First-principles data

- the reaction SiI2CH3* → CH3* + SiI2* on Si-terminated Mo3Si(110): rev-vdW-DF2 (remark: not checked against measurements) energy change of the surface reaction, each species adsorbed on its own 0.36 eV
- reaction MoCp(NO)* → Mo(NO)* + (Cp)* on Mo(321): harmonic transition-state theory on r2SCAN+rVV10//rev-vdW-DF2 (remark: the same calculation in rev-vdW-DF2 missed its lab check on barriers; DFT didn't follow the whole path) log10 of the rate constant of the forward reaction in s⁻¹ at 200 °C 3.2, log10 of the rate constant of the forward reaction in s⁻¹ at 300 °C 5.1, log10 of the rate constant of the forward reaction in s⁻¹ at 400 °C 6.4
- Y- and F-doped o-ZrO2 (Pca2₁), Y on 12.5% of cation sites and F on 6.25% of anion sites, unstressed, one Zr28Y4O60F4 SQS, uniform polarization inversion, SA-type oxygen displacement across the cation planes, Pbcm structure on the path: DFT (r2SCAN) (remark: the same calculation in r2SCAN+rVV10 missed its lab check; real films switch at far lower fields) homogeneous-switching coercive field from the path's steepest slope, forward 14.4 MV/cm, homogeneous-switching coercive field from the path's steepest slope, backward 14.4 MV/cm
- isolated TiO2(001) slab of 6 cation layers cleaved from bulk anatase (I41/amd), oxygen added in peroxide form, 2 O per side in a 57 Å² (2×2) cell: r2SCAN+rVV10 (remark: not checked against measurements) cation layer 1–2 spacing change vs. bulk (layer 1 at surface, avg. of both sides) -0.9 %, cation layer 2–3 spacing change vs. bulk (layer 1 at surface, avg. of both sides) 0.2 %, cation layer 3–4 spacing change vs. bulk (layer 1 at surface, avg. of both sides) -0.1 %
- an isolated pair of neutral Na and Mo atoms, lowest electronic state found: scalar-relativistic r2SCAN E(next) − E(lowest) for the electron configurations found at R = 1.3 Å 0.33 eV, E(next) − E(lowest) for the electron configurations found at R = 1.4 Å 0.12 eV, E(next) − E(lowest) for the electron configurations found at R = 1.5 Å 0.06 eV, E(next) − E(lowest) for the electron configurations found at R = 1.6 Å 0.38 eV, E(next) − E(lowest) for the electron configurations found at R = 1.8 Å 0.94 eV, E(next) − E(lowest) for the electron configurations found at R = 2 Å 0.81 eV
- reaction H2O2 + GaCl2(AsH2)(H2O) → H2O + GaCl2(OAsH2)(H2O) in aqueous solution, 1 M undissociated species in pure water, implicit solvent only: ωB97M-V/C-PCM//B3LYP-D4 (remark: checked against only a few measurements) reaction Gibbs energy ΔrG at 25 °C -297.3 kJ/mol
- CCC(a) → C2(a) + C(a), Al3Ta(110), Al termination: r2SCAN+rVV10//rev-vdW-DF2 (remark: the same calculation in rev-vdW-DF2 missed its lab check; the surface itself rearranges) forward activation barrier from the adsorbed reactant 3.27 eV
- Nb (Im-3m), in shear on (123) along [11-1], other stresses relaxed: DFT (r2SCAN) deformation energy (1.4% strain in shear) 0.3 meV/atom
- indium gallium oxide (amorphous, 1 In per 2 Ga), O atom (bonded to 1 In and 3 Ga; to 1 In and 2 Ga without the defect; 3.59 Å from the defect) at an O vacancy holding one H (charge -1; as H on metal; the missing O was bonded to 2 In and 2 Ga; nearest metals Ga at 1.9 Å, Ga at 2.4 Å, In at 2.5 Å, In at 2.6 Å and In at 2.7 Å): HSE06 on r2SCAN geometries (remark: such values missed their lab check; a learned potential made the glass; metals trap two of the electrons, and in HSE06 such forms are almost never as stable as charge +1) electric quadrupole coupling constant C_Q of the O-17 nucleus -2.39 MHz
- niobium monophosphide (I4_1md, No. 109), glide by [1-10] on the (112) slip plane, interlayer distance across the slip plane: 1.82 Å: LDA on r2SCAN geometries (remark: not checked against measurements) γ_usf with in-plane atomic positions held fixed and relaxation along the plane normal 3029 mJ/m²
- Cl⁺ fragment ion production via e⁻ + HfCl3(NSi2H6) → HfCl2(NSi2H6) + Cl⁺ + 2e⁻ in the gas phase: PBE0-D3(BJ)//ωB97X-D3(BJ) (remark: not checked against measurements) 0 K thermochemical limit for the reaction 18.21 eV
- copper (Fm-3m, No. 225), freestanding 0.62 nm thick membrane with (111) surface orientation, made, 3 atomic layers thick, top surface covered by an ordered chlorine overlayer at 9 atoms nm⁻², T = 300 K, current ∥ [10-1]: RPBE on rescaled r2SCAN geometries (remark: not checked against measurements; the adsorbed atoms are so close that they probably repel and overlap) ballistic-limit G/W 7.20 G₀/nm, Sharvin conductance per unit area 0.877 ×10¹⁵ S/m², ballistic conductance per unit area relative to bulk 0.784, electrical conductivity normalized to the bulk value for the same constant relaxation time 0.559, fraction of the adsorbate-free film's ballistic conductance along the same lattice direction 0.723
- GaMe3 adsorbed on Si(100)-(2×1), with one H on each dimer atom, adsorbed as the whole molecule, 0.85 per square nanometre: r2SCAN+rVV10 (remark: at best metastable, as a reacted form is lower in r2SCAN+rVV10) net atoms-in-molecules (Bader) charge on the adsorbate -0.05 e, vacuum level shift ΔE_vac due to adsorption 0.14 eV
- loss of one Br atom from adsorbed SiBrI3 to the surface, forming SiI3* and Br*, on Si-terminated TaSi2(10-12): harmonic transition-state theory on RPBE//rev-vdW-DF2 (remark: further bonds break past the saddle) 300 °C reverse rate constant per site at unit coverages, log10(k/s⁻¹) 1.5, log10 of the reactive sticking probability at 300 °C -9.6
- clean Ru(0001), reaction Hhfac → C5HF6O2* + H* (by C-H scission; Hhfac = hexafluoroacetylacetone (enol)), A = 1.01 nm² per cell: rev-vdW-DF2//r2SCAN+rVV10 (remark: not checked against measurements) reaction energy with the products still adsorbed, referenced to the separated reactants -2.16 eV
- amorphous Ga-Zn oxide (Ga:Zn = 1:1), O atom (bonded to 1 Ga and 2 Zn; 2.88 Å from the defect) at an O vacancy holding two H (charge 0; as two H on metals; the missing O was bonded to 2 Ga and 2 Zn; nearest metals Ga at 1.9 Å, Zn at 2.3 Å, Zn at 2.7 Å, Zn at 3.0 Å and Ga at 3.0 Å): LAK on r2SCAN geometries (remark: such values missed their lab check; a learned potential made the glass) electric quadrupole coupling constant C_Q of the O-17 nucleus 4.18 MHz
- the transition state of the gas-phase reaction Ru(C2H5)Cp(CO)2 + SiH(NH2)3 → RuH(C2H5)(CO)2 + Si(NH2)3(cyclo[CHCHCHCHCH]), singlet path; second reactant: a molecular model of a hydride on nitride; surface modeled: silicon nitride: ωB97X-D3(BJ) (remark: another of the model's groups binds in the highest saddle, which may lie too low) forming Si–C bond length 2.27 Å, Mayer bond order of the forming Si-C bond 0.52
- low-density amorphous InGaZnO4 (5.53 g/cm³), In atom (bonded to 5 O at 2.08 to 2.17 Å), pristine, quenched model 1: DFT (r2SCAN) (remark: such values missed their lab check, which had only other elements; a learned potential made the glass) ¹¹⁵In quadrupolar coupling constant C_Q -182 MHz, quadrupolar asymmetry parameter ηQ 0.62
- gas-phase dissociative electron attachment e⁻ + TiCl(NMe2)2 → Ti(NMe2)2⁻ + Cl: r2SCAN-D4//ωB97X-D3(BJ) (remark: not checked against measurements) 0 K thermochemical limit for the reaction 4.95 eV
- amorphous In-Ga-Zn oxide (In:Ga:Zn = 1:2:1), O atom (bonded to 2 In and 2 Ga; 2.37 Å from the defect) at an O vacancy holding two H (charge +2; as one H on metal and a hydroxyl; the missing O was bonded to 2 In, 1 Ga and 1 Zn; nearest metals Zn at 2.0 Å, Ga at 2.1 Å, In at 2.5 Å, In at 2.9 Å and Ga at 3.2 Å): LAK on r2SCAN geometries (remark: such values missed their lab check; a learned potential made the glass) electric quadrupole coupling constant C_Q of the O-17 nucleus -3.29 MHz
- ScF3 (bulk) (Pm-3m), etch reaction ScF3(s) + CH4(g) → ScF2(CH3)(g) + HF(g): HSE06-D3(BJ)//r2SCAN+rVV10 (remark: only r2SCAN+rVV10 has a lab check's verdict) overall ΔE per removed atom 6.23 eV
- the gas-phase dissociation Rh(EtCp)⁺ → Rh⁺ + EtCp: ωB97M-V//ωB97X-D3(BJ) (remark: not checked against measurements; an atom's spin-orbit lowering may be too small) dissociation energy at 0 K 4.05 eV
- Cu2GeLi (Fm-3m, No. 225): r2SCAN + Boltzmann transport with electron-phonon scattering (remark: this method missed its lab check) resistivity due to electron-phonon scattering at 295 K 7.07 micro-ohm cm, phonon-limited electron mean free path at 295 K, calculated as ρλ divided by the phonon-limited resistivity 13.2 nm
- 2-atom Co cluster on bare NiSi(010), in the setting Pnma, whose b is the shortest axis, most stable structure found, including reactions with the surface: RPBE (remark: the same calculation in r2SCAN+rVV10 missed its lab check; may include a change of the surface itself; it reacts with the surface, and a lower structure may well be missing; the thin slab distorts; the surface is metastable, as it has a lower form) Eb/n relative to isolated adatoms (positive = attractive) -0.01 eV, per-atom energy with the bulk metal as zero -0.26 eV, per-atom atomization energy of the supported cluster, to free atoms and the bare surface 4.61 eV
- Ba-doped SrTiO3 perovskite (7 Ba replacing Sr per 8 f.u.), one stress-free SQS supercell, R3m symmetry, apc ≤ bpc ≤ cpc: r2SCAN+rVV10 (remark: this method missed its lab check; the cell is polar, so this may be a frozen ferroelectric's response; omits the quantum motion that keeps real SrTiO3 non-polar) soft-mode frequency along the a axis 171 cm⁻¹, ω_soft (E ∥ b) 171 cm⁻¹, soft-mode frequency ωs in the c direction 171 cm⁻¹, a-axis soft-mode contribution normalized to the a-axis ionic dielectric constant 0.13, relative contribution of the soft mode to the lattice dielectric constant along b 0.13, c-axis soft-mode contribution normalized to the c-axis ionic dielectric constant 0.13
- polar orthorhombic (Pca21) ZrO2 with uncompensated vacancies on 1.56% of the O sites, (001) film at -2% biaxial strain, Zr32O63 cell, single domain, axis 1 the long one and 3 along the polarization as counted from fluorite: DFT (LDA) (remark: not checked against measurements) piezoelectric stress constant e33 -1.43 C/m2, piezoelectric stress constant e31 -0.63 C/m2, piezoelectric stress constant e32 -1.84 C/m2, piezoelectric stress constant e15 -0.01 C/m2, piezoelectric stress constant e24 0.90 C/m2
- perovskite SrTiO3 with 4 Ba for Sr in 8 formula units, one quasi-random cell, (001) film clamped to the lattice of SrRuO3, space group P42mc, pseudocubic axes a ≤ b: DFT (LDA) (remark: the same calculation in PBEsol on the r2SCAN+rVV10 structure missed its lab check; for one orientation of the dopants) high-frequency dielectric constant along a 6.43, high-frequency dielectric constant along b 6.43, optical permittivity ε∞ along c 5.95
- a single Mo adatom on Al(110): transition-state theory on RPBE with r2SCAN+rVV10's prefactor (remark: the same calculation in r2SCAN+rVV10 missed its lab check on barriers; the adatom is metastable, as it's lower once it enters or rearranges the surface; the prefactor is assumed, and may be tenfold off; only a scale, as the barrier is under 3 kT) atomic exchange rate per path, adatom with surface atom, at 250 °C 3.1e+11 s⁻¹, atomic exchange rate per path, adatom with surface atom, at 400 °C 5.8e+11 s⁻¹
- indium zinc oxide (amorphous, 1 In per 1 Zn), O atom (bonded to 3 In at 2.03 to 2.17 Å), pristine, quenched model 1: HSE06 on r2SCAN geometries (remark: such values missed their lab check; a learned potential made the glass) electric quadrupole coupling constant C_Q of the O-17 nucleus 6.47 MHz
- rhombohedral InGaZnO4 (R3m) with W substituting for 25% of the In (3.1×10²¹ dopants per cm³), Ga/Zn layer-ordered crystal, periodic neutral dopants, pristine r2SCAN cell, no SOC: DFT (r2SCAN) (remark: not checked against measurements; dopant states pin the Fermi level, so the carrier count is an estimate) mean energy of the majority-spin W d level in the conduction band (above the valence band edge) 2.55 eV, bottom of the majority-spin W d level in the conduction band (above the valence band edge) 2.04 eV, top of the majority-spin W d level in the conduction band (above the valence band edge) 2.84 eV, filling of the majority-spin W d level in the conduction band 93 %, share on W of the majority-spin W d level in the conduction band 75 %
- indium zinc oxide (amorphous, 5 In per 1 Zn), In atom (bonded to 6 O; to 5 O without the defect; 2.99 Å from the defect) at interstitial H (charge -1; as a hydroxyl; nearest metals In at 2.4 Å, In at 2.6 Å, In at 2.6 Å, In at 2.9 Å and In at 3.0 Å): DFT (r2SCAN) (remark: not checked against measurements; a learned potential made the glass; it may ionize in a larger cell; metals trap two of the electrons, and in HSE06 such forms are almost never as stable as charge +1; includes a lasting rearrangement of the glass; without the cell's charged background, about 0.2 eV higher per unit of positive charge; with the core hole its sign may differ) initial-state indium 1s core-electron binding energy minus its mean value in the film without defects -0.05 eV, In 1s binding energy shift in the initial-state approximation, relative to the same atom without the defect -0.32 eV
- the reaction IrO(EtCp)* → Ir(EtCp)* + O* on Ir(111): harmonic transition-state theory on rev-vdW-DF2 (remark: this method missed its lab check on barriers) log10 of the rate constant of the forward reaction in s⁻¹ at 200 °C 8.4, log10 of the rate constant of the forward reaction in s⁻¹ at 300 °C 9.4, log10 of the rate constant of the forward reaction in s⁻¹ at 400 °C 10.1, 300 °C reverse rate constant per site at unit coverages, log10(k/s⁻¹) 6.2